Task: estimate the r2SCAN result for the (101) surface of monoclinic Ti4ScN5 (C2/m, no. 12).
Answer: specific surface energy 1.50 J/m2

Q: What does r2SCAN+D4 give for the (100) surface of orthorhombic SbTeO3Cl (Pnma, no. 62)?
A: The specific surface energy is 0.27 J/m2.

Q: What does r2SCAN give for the (301) surface of Rb2ZnSnS4 (I-4)?
A: The specific surface energy is 0.35 J/m2.

Q: What does RPBE give for the (10-10) surface of CoAuSn2 (P-3m1) (no spin)?
A: The specific surface energy is 0.71 J/m2.

Task: estimate the r2SCAN result for the (101) surface of chalcopyrite silver aluminum telluride.
Answer: specific surface energy 0.33 J/m2

Q: What does r2SCAN+rVV10 give for the (0001) surface of rhombohedral Zr2Te3 (R-3, no. 148)?
A: The specific surface energy is 0.75 J/m2.

Task: estimate the r2SCAN result for the (20-23) surface of hexagonal Ni3MnSc2 (P63/mmc, no. 194).
Answer: specific surface energy 1.91 J/m2

Q: What does r2SCAN give for the (001) surface of orthorhombic Hf4YN6 (Cmcm, no. 63)?
A: The specific surface energy is 1.97 J/m2.

Task: estimate the r2SCAN+rVV10 result for the (103) surface of orthorhombic Zn11La3 (Immm, no. 71).
Answer: specific surface energy 1.25 J/m2

Q: What does r2SCAN give for the (110) surface of orthorhombic Zr6Hf3N (Cmc21, no. 36)?
A: The specific surface energy is 1.87 J/m2.

Task: estimate the r2SCAN result for the (001) surface of orthorhombic CrBi31O32Se16 (Cmm2, no. 35).
Answer: specific surface energy 0.54 J/m2

Task: estimate the r2SCAN result for the (0001) surface of hexagonal ZnCaGe (P63/mmc, no. 194).
Answer: specific surface energy 0.92 J/m2

Q: What does r2SCAN+rVV10 give for the (031) surface of orthorhombic InZnAgTe3 (C2221, no. 20)?
A: The specific surface energy is 0.44 J/m2.

Q: What does r2SCAN+rVV10 give for the (221) surface of orthorhombic Pd7Se4 (P21212, no. 18)?
A: The specific surface energy is 1.15 J/m2.

Task: estimate the r2SCAN result for the (130) surface of orthorhombic NiTi3C (Cmcm, no. 63) (no spin).
Answer: specific surface energy 2.12 J/m2

Task: estimate the r2SCAN result for the (100) surface of cubic Zn12Mg3CaS16 (I-43m, no. 217).
Answer: specific surface energy 1.18 J/m2

Task: estimate the r2SCAN result for the (10-11) surface of hexagonal AgCaP (P63/mmc, no. 194).
Answer: specific surface energy 0.90 J/m2

Q: What does r2SCAN give for the (021) surface of orthorhombic Mg2Sc (Cmcm, no. 63)?
A: The specific surface energy is 0.97 J/m2.

Task: estimate the r2SCAN result for the (11-22) surface of trigonal dititanium nitride (P-31m, no. 162).
Answer: specific surface energy 2.31 J/m2

Task: estimate the r2SCAN result for the (0001) surface of AlZr2C MAX phase (P63/mmc, no. 194).
Answer: specific surface energy 1.90 J/m2

Task: estimate the r2SCAN result for the (001) surface of tetragonal PdNi2Hf2 (I4/mmm, no. 139) (no spin).
Answer: specific surface energy 1.89 J/m2

Q: What does r2SCAN give for the (001) surface of triclinic W7Ba8N24S (P1, no. 1) (remark: may be polar)?
A: The specific surface energy is 0.80 J/m2.

Task: estimate the r2SCAN result for the (100) surface of triclinic SnCsS3 (P-1, no. 2).
Answer: specific surface energy 0.21 J/m2

Task: estimate the r2SCAN result for the (001) surface of Sc7In8TiSe16 (C2/m).
Answer: specific surface energy 0.10 J/m2

Task: estimate the r2SCAN result for the (011) surface of orthorhombic NbAgCs2S4 (Fddd, no. 70).
Answer: specific surface energy 0.13 J/m2

Q: What does r2SCAN give for the (010) surface of orthorhombic SnCu3 (Cmcm, no. 63)?
A: The specific surface energy is 0.91 J/m2.

Q: What does r2SCAN give for the (001) surface of monoclinic InSb2S4I (C2/m, no. 12)?
A: The specific surface energy is 0.13 J/m2.

Q: What does r2SCAN+rVV10 give for the (10-1) surface of monoclinic Sc6BiTe5 (C2/m, no. 12)?
A: The specific surface energy is 0.58 J/m2.

Q: What does r2SCAN give for the (001) surface of orthorhombic AlZn11Sc (Imm2, no. 44)?
A: The specific surface energy is 1.08 J/m2.

Task: estimate the r2SCAN+rVV10 result for the (017) surface of orthorhombic In2AgI3 (Pnma, no. 62).
Answer: specific surface energy 0.24 J/m2

Task: estimate the r2SCAN+U+rVV10 result for the (10-17) surface of rhombohedral WMn3O6 (R3, no. 146).
Answer: specific surface energy 1.16 J/m2

Task: estimate the PBEsol result for the (01-12) surface of trigonal Cu2Ni (P-3m1, no. 164) (no spin).
Answer: specific surface energy 2.11 J/m2